DFT results

Compound; Space group; System; Theory; Remark; Result
PtCo2Te4; Fd-3m, cubic; -; PBEsol+DMFT; -; "maximum long-time d-shell magnetic moment in the paramagnetic phase 0.073 μB; largest instantaneous d-electron local moment 1.335 μB"
Al2Ni3Co2; C2/m, monoclinic; -; PBEsol+DMFT; -; "maximum long-time d-shell magnetic moment in the paramagnetic phase 0.653 μB; largest instantaneous d-electron local moment 1.531 μB; m*/m_band 1.928"
Ni8Si; I4/mmm, tetragonal; Zn dopant on a Ni site (next to 11 Ni and 1 Si), 1 in 24; PBEsol+DMFT; -; "maximum long-time d-shell magnetic moment in the paramagnetic phase 0.184 μB; largest instantaneous d-electron local moment 1.026 μB"
MnNiSe2; P-3m1; (10-10) surface, 9.4 Å film; PBEsol+DMFT; -; "maximum long-time d-shell magnetic moment in the paramagnetic phase 4.226 μB; largest instantaneous d-electron local moment 4.300 μB"
Rh2Ta; Pnma, orthorhombic; (001) face, 4.1 Å film; PBEsol+DMFT; -; "maximum long-time d-shell magnetic moment in the paramagnetic phase 0.069 μB; largest instantaneous d-electron local moment 1.246 μB; m*/m_band 1.106"
InMnI3; C2/m; -; PBEsol+DMFT; not the ground state; "maximum long-time d-shell magnetic moment in the paramagnetic phase 4.839 μB; largest instantaneous d-electron local moment 4.855 μB"
MnSn2; I4/mcm; Ta substituting for Sn, 1 in 16; PBEsol+DMFT; -; "maximum long-time d-shell magnetic moment in the paramagnetic phase 3.113 μB; largest instantaneous d-electron local moment 3.360 μB"
Cr3NaO8; C2/m, monoclinic; -; PBEsol+DMFT; -; "maximum long-time d-shell magnetic moment in the paramagnetic phase 2.795 μB; largest instantaneous d-electron local moment 2.989 μB"
Bi2RuLiO6; R3, rhombohedral; -; PBEsol+DMFT; not the ground state; "maximum long-time d-shell magnetic moment in the paramagnetic phase 2.304 μB; largest instantaneous d-electron local moment 2.626 μB"
Co4IrTa; F-43m, cubic; -; PBEsol+DMFT; -; "maximum long-time d-shell magnetic moment in the paramagnetic phase 0.530 μB; largest instantaneous d-electron local moment 1.522 μB"
VCo6Ge; P4/mmm; -; PBEsol+DMFT; -; "maximum long-time d-shell magnetic moment in the paramagnetic phase 0.864 μB; largest instantaneous d-electron local moment 1.879 μB"
Al3Co2Ir; P4/mmm, tetragonal; neutral antisite Al on the Co sublattice, 24-atom cell; PBEsol+DMFT; -; "maximum long-time d-shell magnetic moment in the paramagnetic phase 0.248 μB; largest instantaneous d-electron local moment 1.347 μB"
PtRh3; Pm-3m, cubic; -; PBEsol+DMFT; -; "maximum long-time d-shell magnetic moment in the paramagnetic phase 0.159 μB; largest instantaneous d-electron local moment 1.318 μB"
InTi3O; Cmcm, orthorhombic; -; PBEsol+DMFT; -; "maximum long-time d-shell magnetic moment in the paramagnetic phase 0.251 μB; largest instantaneous d-electron local moment 1.651 μB"
Fe3Ge; Pm-3m; -; PBEsol+DMFT; -; "maximum long-time d-shell magnetic moment in the paramagnetic phase 1.494 μB; largest instantaneous d-electron local moment 2.174 μB"
B20 AlPt; -; Fe dopant on a Pt site, 1 in 16; PBEsol+DMFT; -; "maximum long-time d-shell magnetic moment in the paramagnetic phase 1.718 μB; largest instantaneous d-electron local moment 2.168 μB"
ZnSe; -; Rh dopant on a Zn site, 1 in 16; PBEsol+DMFT; -; "maximum long-time d-shell magnetic moment in the paramagnetic phase 2.293 μB; largest instantaneous d-electron local moment 2.409 μB"
Ga4Co3Fe; P4/mmm, tetragonal; -; PBEsol+DMFT; -; "maximum long-time d-shell magnetic moment in the paramagnetic phase 1.595 μB; largest instantaneous d-electron local moment 2.188 μB"
AgPd8; I4/mmm, tetragonal; (110) face, 11.7 Å film; PBEsol+DMFT; -; "maximum long-time d-shell magnetic moment in the paramagnetic phase 0.129 μB; largest instantaneous d-electron local moment 0.727 μB; m*/m_band 1.265"
NiSc2As; -; (010)-oriented slab, about 9 Å thick (on the ordered crystal's own axes); PBEsol+DMFT; -; "maximum long-time d-shell magnetic moment in the paramagnetic phase 0.090 μB; largest instantaneous d-electron local moment 1.020 μB; m*/m_band 1.068"
Ta3WO6; R3; V substituting for Ta (site 3 of 3), 1 in 12; PBEsol+DMFT; -; "maximum long-time d-shell magnetic moment in the paramagnetic phase 2.750 μB; largest instantaneous d-electron local moment 2.888 μB"
OsTl2NiO6; Fm-3m, cubic; Ga dopant on a Ni site, 1 in 4; PBEsol+DMFT; not the ground state; "maximum long-time d-shell magnetic moment in the paramagnetic phase 1.864 μB; largest instantaneous d-electron local moment 1.912 μB"
MoW4O12; I4/mmm, tetragonal; Ta dopant on a W site, 1 in 8; PBEsol+DMFT; -; "maximum long-time d-shell magnetic moment in the paramagnetic phase 1.419 μB; largest instantaneous d-electron local moment 1.886 μB"
Mn5B3; Fmmm; -; PBEsol+DMFT; -; "maximum long-time d-shell magnetic moment in the paramagnetic phase 1.126 μB; largest instantaneous d-electron local moment 2.242 μB"
4H-Ge; -; vanadium on a lattice site (site 2 of 2), 1 in 32; PBEsol+DMFT; -; "maximum long-time d-shell magnetic moment in the paramagnetic phase 3.041 μB; largest instantaneous d-electron local moment 3.344 μB"
CaCoGa4; Pmma; neutral Ca vacancy, 24-atom cell; PBEsol+DMFT; -; "maximum long-time d-shell magnetic moment in the paramagnetic phase 0.166 μB; largest instantaneous d-electron local moment 1.373 μB"
Mn9SiGe2; P-3m1, trigonal; -; PBEsol+DMFT; -; "maximum long-time d-shell magnetic moment in the paramagnetic phase 2.701 μB; largest instantaneous d-electron local moment 3.111 μB"
Co2Hf3Si4; C2/m; neutral Co vacancy, 27-atom cell; PBEsol+DMFT; -; "maximum long-time d-shell magnetic moment in the paramagnetic phase 0.194 μB; largest instantaneous d-electron local moment 1.369 μB"
AuPt2Cr; P4/mmm, tetragonal; Cu dopant on a Pt site, 1 in 16; PBEsol+DMFT; -; "maximum long-time d-shell magnetic moment in the paramagnetic phase 3.811 μB; largest instantaneous d-electron local moment 3.989 μB"
tetragonal rutile SnO2; -; Ni dopant on a Sn site, 1 in 8; PBEsol+DMFT; -; "maximum long-time d-shell magnetic moment in the paramagnetic phase 0.067 μB; largest instantaneous d-electron local moment 1.192 μB"
RuCo2AlC; P4/mmm; -; PBEsol+DMFT; -; "maximum long-time d-shell magnetic moment in the paramagnetic phase 0.313 μB; largest instantaneous d-electron local moment 1.479 μB"
fergusonite NbLuO4; -; Mn dopant on a Lu site, 1 in 4; PBEsol+DMFT; -; "maximum long-time d-shell magnetic moment in the paramagnetic phase 3.923 μB; largest instantaneous d-electron local moment 3.999 μB"